Within SevenNet-l3i5 (machine-learned potential), the (11-20) surface of rhombohedral PbSnSe2 (space group R-3m) (4.3-Å-thick slab) is found to have a surface formation energy of 0.1 J m-2.
Within r²SCAN, tetragonal Sr2FeO3Cl (space group P4/nmm) (remark: not the ground state; doubtful) is found to have an electronic density of states near the Fermi level (within about 0.4 eV) of 0.109 states/eV per atom and a degree of spin polarisation around EF of -41.58 %.
A two-dimensional (2D) nanosheet of rhombohedral MgNSe3 (space group R-3) (1 layer thick) was studied in PBE+D3(BJ) (remark: doubtful: the gap is so narrow that the bands may be crossed or inverted), where its calculated E_gap equals 0.1 eV.
Within r²SCAN, monoclinic ordered Al0.75Ga0.25Te0.5Se0.5 (space group C2) is found to have an electronic density of states near the Fermi level (within about 0.4 eV) of 0.089 states/eV per atom.
Within PW91, orthorhombic Pb2Ti2O5S (space group Amm2) is found to have a volume per atom of 16 Å^3/atom.
The (100) surface of orthorhombic Al3P2As (space group Imm2) (7.8-Å-thick slab) was studied in HSE, where its electron affinity χ equals 4.1 eV.
A Vac_C× center (site 3 of 3) in monoclinic Ta3Ti2C5 (space group C2/m) (relative to the pure elements, supercell of 30 atoms) was studied in DFT-LDA (remark: doubtful: it includes the strain energy of another functional's geometry), where its formation energy equals 0.7 eV.
Within GGA-PBEsol, Sc2ZnO4 (space group Fd-3m) is found to have a harmonic mean of the directional hole effective masses of 0.922 m₀, a Hill shear modulus of 75.98 GPa, a VRH Young's modulus of 197.1 GPa, a C11 of 240.2 GPa, a C12 of 122.6 GPa and a C44 of 90.16 GPa.
Within GGA-PBE, the (001) surface of FeSi-type RuSi (4.7-Å-thick slab) is found to have a workfunction of 4.6 eV.
A two-dimensional (2D) nanosheet of 3R-GaSe (N = 2 layers) was studied in rev-vdW-DF2, where its cleavage energy Ecl equals 0.3 J m-2.
Within PBE+D3(BJ), a sheet of Re3Te2Se2Br (space group P-1) (1 layer) is found to have an E_form of -0.2 eV atom⁻¹.
WPSb (space group Cmc21) was studied in PET-OMat-S (machine-learned potential), where its volume per atom equals 19 Å^3/atom.
Within r²SCAN, the (11-20) surface of trigonal HfTaNb2N4 (space group P3m1) (4.5-Å-thick slab) (remark: doubtful: it includes the strain energy of another functional's geometry) is found to have a surface formation energy of 2.6 J m-2.
Within DFT-LDA, a Vac_Ge× center (site 1 of 2) in rhombohedral ordered Cd0.5Zn0.5GeO3 (space group R3) (40-atom supercell) is found to have a total magnetic moment per cell of 3.999 Bohr magnetons and a largest on-site spin moment of 0.426 Bohr magnetons.
Within r²SCAN, the (010) surface of Pt2SeTe3 (space group Cm) (8.0 Å film) is found to have a workfunction of 5.0 eV.
A thin (001)-oriented layer of MgS (thickness ≈ 10 Å, Ca substituted for the outermost Mg) was studied in PBE+D3(BJ), where its valence band maximum below the vacuum level equals 4.7 eV.
Within PBE+D3(BJ), a two-dimensional (2D) nanosheet of rhombohedral ordered In0.5Ga0.5Se (space group R3m) (1 layer thick) (remark: doubtful) is found to have a valence band maximum below the vacuum level of 6.0 eV.
rhombohedral InScGa2O6 (space group R3) was studied in HSE06+D3(BJ)-ATM, where its calculated E_gap equals 4.5 eV.
cubic Rb2SiF6 (space group Fm-3m) was studied in GGA-PBEsol, where its calculated max. energy gap near EF equals 7.247 eV and its calculated E_gap (HOMO-LUMO) equals 7.247 eV.
A sheet of alpha-SnO (space group P4/nmm) (2 layers) was studied in optB88-vdW, where its cleavage energy Ecl equals 0.5 J m-2.
Within MACE-MPA-0 (machine-learned potential), a Vac_Ag× center (site 1 of 2) in 4H-Ag (relative to the pure elements, supercell of 36 atoms) is found to have a formation energy of 0.8 eV.
Within GGA-PBEsol, a P_S center (next to 6 Cd) in monoclinic ordered Mg0.25Cd0.75S (space group P21/m) (1 out of 16) is found to have a substitution energy of 2.0 eV.
Within PBE0, monoclinic ScGa2Al3N6 (space group Cm) (remark: doubtful: it includes the strain energy of another functional's geometry) is found to have a mixing energy relative to GaAlN2 and ScAlN2 in the R3m structure of 12.39 meV per atom.
Within PET-OMat-S (machine-learned potential), W3GeSi5 (space group Fmm2) is found to have a volume per atom of 14 Å^3/atom.